{"formula": "tetragonal ScTi2PtN (scandium titanium platinum nitride)", "sg": "I4/mcm", "xc": "MS-B86bl", "DOS near EF (about ±0.4 eV) [states/eV per atom]": 0.522}
{"formula": "cubic HfZr3N (hafnium zirconium nitride)", "sg": "Pm-3m", "xc": "HSEsol", "DOS near EF (about ±0.4 eV) [states/eV per atom]": 0.702}
{"formula": "Mn2V3O8", "sg": "C2/m", "xc": "GGA-PBEsol", "remark": "doubtful: the average over energy may be far from the value at the Fermi level itself, and can even change the other way", "DOS near EF (about ±0.4 eV) [states/eV per atom]": 0.532}
{"formula": "tetragonal Pd-Cu-In compound PdCu2In", "sg": "P4/mmm", "case": "neutral antisite Cu on the Pd sublattice (Cu_Pd), simulation box of 32 atoms", "xc": "r2SCAN+SOC", "DOS near EF (about ±0.4 eV) [states/eV per atom]": 0.352}
{"formula": "D019 Ti3In", "sg": "P63/mmc", "case": "Co substituting for Ti (Co_Ti), 1 out of 18", "xc": "GGA-PBEsol", "DOS near EF (about ±0.4 eV) [states/eV per atom]": 1.268, "spin polarisation of the electronic states near the Fermi level [%]": 0.11, "net μ_spin per cell [Bohr magnetons]": 2.183, "maximum local spin moment [Bohr magnetons]": 1.266}
{"formula": "monoclinic Ti6O (titanium oxide)", "sg": "C2/m", "case": "Bi substituting for Ti (Bi_Ti), 1 out of 24", "xc": "optB88-vdW", "DOS near EF (about ±0.4 eV) [states/eV per atom]": 1.019}
{"formula": "orthorhombic Ti-Mo-Fe compound TiMoFe", "sg": "Imma", "xc": "OFR2", "DOS near EF (about ±0.4 eV) [states/eV per atom]": 1.114}
{"formula": "La2AuZnSi2", "sg": "P-6m2", "xc": "WC", "DOS near EF (about ±0.4 eV) [states/eV per atom]": 0.684}
{"formula": "orthorhombic Nb-Mo-Pt compound NbMoPt4", "sg": "Pmmm", "xc": "LDA", "DOS near EF (about ±0.4 eV) [states/eV per atom]": 0.599}
{"formula": "monoclinic Pd-Au-In compound Pd5AuIn6", "sg": "P2/m", "case": "neutral vacancy on the Pd sublattice (V_Pd) (site 2 of 3), simulation box of 24 atoms", "xc": "r2SCAN-L", "DOS near EF (about ±0.4 eV) [states/eV per atom]": 0.340}
{"formula": "Ti3Ag3S8", "sg": "R-3m", "xc": "r²SCAN", "DOS near EF (about ±0.4 eV) [states/eV per atom]": 0.313, "C11 [GPa]": 116.1, "C12 [GPa]": 54.82, "C13 [GPa]": 60.28, "C33 [GPa]": 120.3, "C44 [GPa]": -28.34}
{"formula": "SrIr2In9", "sg": "P6/mmm", "case": "neutral In-on-Ir antisite, 36-atom cell", "xc": "r2SCAN+D3(BJ)-ATM+SOC", "DOS near EF (about ±0.4 eV) [states/eV per atom]": 0.323}
{"formula": "tetragonal Sr2PtNi3Sb4 (strontium platinum nickel antimonide)", "sg": "P-4m2", "case": "neutral vacancy on the Ni sublattice (V_Ni) (4-fold site), simulation box of 30 atoms", "xc": "MVS", "DOS near EF (about ±0.4 eV) [states/eV per atom]": 0.516}
{"formula": "Cr3Si-type Ti3Pt", "case": "Au substituting for Ti (Au_Ti), 1 out of 24", "xc": "HSE", "DOS near EF (about ±0.4 eV) [states/eV per atom]": 0.698}
{"formula": "tetragonal Mg4AuO5 (magnesium gold oxide)", "sg": "I4/m", "xc": "GGA-PBEsol", "DOS near EF (about ±0.4 eV) [states/eV per atom]": 0.163}
{"formula": "orthorhombic Fe-Ni compound Fe3Ni5", "sg": "Cmmm", "case": "Cu substituting for Fe (Cu_Fe) (next to 4 Fe and 8 Ni), 1 out of 12", "xc": "r2SCAN+rVV10", "DOS near EF (about ±0.4 eV) [states/eV per atom]": 0.642, "spin polarisation of the electronic states near the Fermi level [%]": -57.87, "net μ_spin per cell [Bohr magnetons]": 47.17, "maximum local spin moment [Bohr magnetons]": 3.157}
{"formula": "orthorhombic Au-Al compound AuAl", "sg": "Pnma", "case": "Fe substituting for Au (Fe_Au), 25% Fe doping", "xc": "LDA", "DOS near EF (about ±0.4 eV) [states/eV per atom]": 0.478, "spin polarisation of the electronic states near the Fermi level [%]": -40.94, "net μ_spin per cell [Bohr magnetons]": 1.362, "maximum local spin moment [Bohr magnetons]": 1.486}
{"formula": "monoclinic Ge5Si2C", "sg": "Cm", "case": "neutral antisite Si on the C sublattice (Si_C), simulation box of 32 atoms", "xc": "GAM", "DOS near EF (about ±0.4 eV) [states/eV per atom]": 0.032}
{"formula": "orthorhombic V3SiC", "sg": "Pnma", "case": "neutral vacancy on the Si sublattice (v_Si), simulation box of 40 atoms", "xc": "MS-B86bl", "DOS near EF (about ±0.4 eV) [states/eV per atom]": 0.635}
{"formula": "Ba2Pd4InSn3", "sg": "P-4m2", "case": "neutral Pd vacancy (site 2 of 3), 30-atom cell", "xc": "GGA-PBEsol", "DOS near EF (about ±0.4 eV) [states/eV per atom]": 0.599}
{"formula": "4Hc-TaSe2", "sg": "P63mc", "case": "W substituting for Ta (W_Ta) (site 1 of 2), 1 out of 12", "xc": "r²SCAN", "DOS near EF (about ±0.4 eV) [states/eV per atom]": 0.618}
{"formula": "orthorhombic Ta-Au-Al compound Ta2AuAl", "sg": "Immm", "xc": "r²SCAN", "DOS near EF (about ±0.4 eV) [states/eV per atom]": 0.549}
{"formula": "monoclinic ordered Hf0.75Ti0.25Se2", "sg": "P2/m", "case": "As substituting for Se (As_Se) (site 3 of 4), 4.17% As doping", "xc": "r2SCAN+D3(BJ)", "DOS near EF (about ±0.4 eV) [states/eV per atom]": 0.173}
{"formula": "W2TiMoTe8", "sg": "P1", "case": "neutral Te vacancy (site 3 of 4), 24-atom cell", "xc": "LDA", "DOS near EF (about ±0.4 eV) [states/eV per atom]": 0.580}
{"formula": "hexagonal Sc-Cu-Al compound ScCu2Al3", "sg": "P6/mmm", "xc": "optB86b-vdW", "DOS near EF (about ±0.4 eV) [states/eV per atom]": 0.311}
{"formula": "orthorhombic Sr-Au-Ga compound SrAu2Ga2", "sg": "Cmme", "case": "Hg substituting for Ga (Hg_Ga) (5-fold site), 1 out of 12", "xc": "LDA", "DOS near EF (about ±0.4 eV) [states/eV per atom]": 0.434}
{"formula": "trigonal Ag2IrF6 (silver iridium fluoride)", "sg": "P-31m", "case": "Pb substituting for Ag (Pb_Ag), 1 out of 6", "xc": "N12", "DOS near EF (about ±0.4 eV) [states/eV per atom]": 0.642, "spin polarisation of the electronic states near the Fermi level [%]": -37.53, "net μ_spin per cell [Bohr magnetons]": 1.995, "maximum local spin moment [Bohr magnetons]": 0.455}
{"formula": "Sc3Pd2Zn3", "sg": "P-62m", "case": "neutral Pd interstitial, 24-atom cell", "xc": "GGA-PBEsol", "DOS near EF (about ±0.4 eV) [states/eV per atom]": 0.678}
{"formula": "tetragonal Nb4N5 (niobium nitride)", "sg": "I4/m", "xc": "r2SCAN+rVV10", "DOS near EF (about ±0.4 eV) [states/eV per atom]": 0.221}
{"formula": "Pt4Cu3", "sg": "I4/mmm", "case": "Ni substituting for Pt (site 1 of 2), 1 in 20", "xc": "HSE", "DOS near EF (about ±0.4 eV) [states/eV per atom]": 0.577}
{"formula": "trigonal Nb2W2MoC5 (niobium tungsten molybdenum carbide)", "sg": "P3m1", "xc": "v2-sregTM", "DOS near EF (about ±0.4 eV) [states/eV per atom]": 0.431}
{"formula": "monoclinic Pd3NiSi4 (palladium nickel silicide)", "sg": "Pm", "case": "Ga substituting for Si (Ga_Si) (site 2 of 4), 1 out of 16", "xc": "GGA-PBEsol", "DOS near EF (about ±0.4 eV) [states/eV per atom]": 0.278}